DFT results

Compound & System & Method & Remark & Result \\
\hline
shorted capacitor of polar (Pca21) Hf0.5Zr0.5O2 (001) on Ti-ended TiN(111) and under W(110) & 8 cation planes thick, ordered alloy, rock-salt TiN and bcc W strained to fit the film, abrupt single-domain model, polarization counted from cubic fluorite, polarized toward the top interface, at the interface that the polarization points away from & r²SCAN+rVV10 & not checked against measurements & areal density of contacts from the film's O to the electrode's Ti 22.7 per nm²; shortest length of contacts from the film's O to the electrode's Ti 2.07 Å; mean length of contacts from the film's O to the electrode's Ti 2.15 Å; areal density of contacts from the film's Zr to the electrode's Ti 12.6 per nm²; shortest length of contacts from the film's Zr to the electrode's Ti 2.94 Å; mean length of contacts from the film's Zr to the electrode's Ti 3.44 Å \\
short-circuited TiN(111)/Hf$_{0.5}$Zr$_{0.5}$O$_2$(001)/TiN(111) capacitor with a polar Pca2_1 film and Ti-terminated electrodes & 8 cation planes thick, ordered alloy, rock-salt TiN strained to fit the film, abrupt single-domain model, polarization counted from cubic fluorite, with Ti in place of all the outermost cations at its top interface, polarized away from the top interface, at the interface that the polarization points away from & r²SCAN+rVV10 & not checked against measurements; the film became distorted at an interface & areal density of contacts from the film's O to the electrode's Ti 22.7 per nm²; shortest length of contacts from the film's O to the electrode's Ti 2.03 Å; mean length of contacts from the film's O to the electrode's Ti 2.09 Å; areal density of contacts from the film's Ti to the electrode's Ti 22.7 per nm²; shortest length of contacts from the film's Ti to the electrode's Ti 2.85 Å; mean length of contacts from the film's Ti to the electrode's Ti 3.36 Å \\
a shorted capacitor of tetragonal (P4mm) PbTiO3 (001) between TiN(001) electrodes & 17 cation planes thick, ending in TiO2, rock-salt TiN strained to fit the film, abrupt single-domain model, at the interface that the polarization points away from & r²SCAN+rVV10 & not checked against measurements; the electrode is strained by up to 8.1% & areal density of contacts from the film's O to the electrode's Ti 13.3 per nm²; shortest length of contacts from the film's O to the electrode's Ti 2.00 Å; mean length of contacts from the film's O to the electrode's Ti 2.00 Å; areal density of contacts from the film's Ti to the electrode's N 6.6 per nm²; shortest length of contacts from the film's Ti to the electrode's N 2.32 Å; mean length of contacts from the film's Ti to the electrode's N 2.32 Å \\